one CH₄ molecule on suspended monolayer 1H-MoS₂ with a single-ring hole, three Mo and three S columns in top view removed, at the physisorption minimum / HSE06-D3(BJ) on r2SCAN+rVV10 geometries (remark: the well may be in a higher spin state; the molecule can also react with the sheet) / largest opposing on-site moment, absolute value inside the PAW augmentation sphere: 0.47 μ_B / magnitude of the largest atomic moment in its PAW sphere: 0.66 μ_B / computed electronic bandgap at the Gamma point (periodic sheet, 72 atoms): 0.85 eV
one N₂ molecule on free-standing graphene with a hexavacancy formed by removing one six-membered ring, at the physisorption minimum / RPBE-D3(0) on r2SCAN+rVV10 geometries (remark: the molecule can also react with the sheet) / largest opposing on-site moment, absolute value inside the PAW augmentation sphere: 0.52 μ_B / magnitude of the largest atomic moment in its PAW sphere: 0.52 μ_B